PET-OMat-S+D3(BJ) (machine-learned potential) run on S1 Sb2 Te2 (R3m), at 3 GPa (remark: without LO-TO splitting) finished: highest phonon wavenumber at q = 0 (without LO–TO splitting) = 203 1/cm
r2SCAN run on N2 Se1 Th2 (I4/mmm), on the lattice of Th2N2Te (remark: without LO-TO splitting) finished: highest phonon wavenumber at q = 0 (without LO–TO splitting) = 533 1/cm
MACE-MPA-0 (machine-learned potential) run on TiNb3Li4 (Im-3m), -2% biaxial strain in the (111) plane (remark: without LO-TO splitting) finished: highest phonon wavenumber at q = 0 (without LO–TO splitting) = 492 1/cm
PBE run on Li2 Nb1 O6 P1 (R3) (remark: without LO-TO splitting) finished: highest phonon wavenumber at q = 0 (without LO–TO splitting) = 775 1/cm
r2SCAN run on Sn3N4 (I-43d) (remark: without LO-TO splitting) finished: highest phonon wavenumber at q = 0 (without LO–TO splitting) = 729 1/cm
CHGNet 0.3.0 (machine-learned potential) run on As1 Br1 Na1 Y1 (P4/mmm), -3% biaxial strain in the (001) plane, other dimensions held (remark: without LO-TO splitting) finished: highest phonon wavenumber at q = 0 (without LO–TO splitting) = 158 1/cm
PBEsol run on Ni1 Se1 (P4₂/mmc), -3% uniaxial strain along [001] (remark: without LO-TO splitting) finished: highest phonon wavenumber at q = 0 (without LO–TO splitting) = 320 1/cm
GFN1-xTB (tight binding) run on SbGa3N4 (Pm) (remark: without LO-TO splitting) finished: highest phonon wavenumber at q = 0 (without LO–TO splitting) = 553 1/cm
PBE+D3 run on CdZnSSe (Pmm2) (remark: without LO-TO splitting) finished: highest phonon wavenumber at q = 0 (without LO–TO splitting) = 270 1/cm
WC run on 2H-AlP (remark: without LO-TO splitting) finished: highest phonon wavenumber at q = 0 (without LO–TO splitting) = 433 1/cm
r2SCAN run on marcasite-type RuP₂, +1% uniaxial strain along [100] (remark: without LO-TO splitting) finished: highest phonon wavenumber at q = 0 (without LO–TO splitting) = 503 1/cm
Tersoff (force field) run on Ge5 Si1 (P3m1) (remark: without LO-TO splitting) finished: highest phonon wavenumber at q = 0 (without LO–TO splitting) = 425 1/cm